Simulation summary

tetragonal In4GaAl3Sb8 [P-4m2]
functional: PBEsol
B0: 48 GPa

tetragonal Ir4Ga3Zn [P4/mmm]
functional: PBEsol
B0: 245 GPa

rhombohedral SnSiSe3 [R-3]
functional: LDA
B0: 43 GPa

rhombohedral Mn3Mg2STe4 [R3m]
functional: SevenNet-l3i5 (machine-learned potential)
remark: not the ground state
B0: 39 GPa

ScGaCu2O4 [P-3m1], 1 + 1 superlattice
functional: PET-MAD-S 1.6 (machine-learned potential)
B0: 156 GPa

trigonal GeGaAsTe [P3m1]
functional: PET-OMAD-S+D3(BJ) (machine-learned potential)
remark: doubtful: it relaxed to a cell whose proportions differ from the given one's by over 8%
B0: 41 GPa

ZnWN2 [P63/mmc]
functional: PBEsol
B0: 289 GPa

orthorhombic BaCdMgTe3 [Cmcm]
functional: PBEsol
B0: 34 GPa

Ca2PbSb2 [Immm]
functional: PBEsol
B0: 44 GPa

monoclinic TiTeSe4 [C2/m]
functional: rVV10
B0: 35 GPa

trigonal Zr6CO2 [P-31m]
functional: PBEsol
B0: 171 GPa

rhombohedral In5Ga3Sb8 [R3m]
functional: PBEsol
B0: 45 GPa

hexagonal MoNiRu [P-6m2]
functional: HSE06
B0: 284 GPa

cubic Hf3SnC [Pm-3m]
functional: PBEsol
B0: 153 GPa

cubic Na2LiRhH6 [Fm-3m]
functional: vdW-DF3-opt1
B0: 43 GPa

monoclinic MgCu2Sn2 [C2/m]
functional: HSE06
B0: 65 GPa

orthorhombic HgMg3Te2Se2 [Cmm2]
functional: PBEsol
B0: 41 GPa

SrPtAs2 [P2/m]
functional: r2SCAN
B0: 65 GPa

hexagonal Hf2Zr3VN6 [P-62m]
functional: SevenNet-l3i5 (machine-learned potential)
B0: 222 GPa

tetragonal TiTaRu4Al2 [P4/mmm]
functional: PET-OMAD-S (machine-learned potential)
B0: 218 GPa

orthorhombic BeCd3Se2Te2 [Cmm2]
functional: r2SCAN
B0: 50 GPa

rhombohedral Li3TaS3Te [R3m]
functional: SevenNet-0 (machine-learned potential)
B0: 12 GPa

monoclinic P2S [P2_1/m]
functional: PET-OMat-S+D3(BJ) (machine-learned potential)
B0: 34 GPa

tetragonal RuPtAl2 [P4/mmm]
functional: MACE-MPA-0 (machine-learned potential)
B0: 220 GPa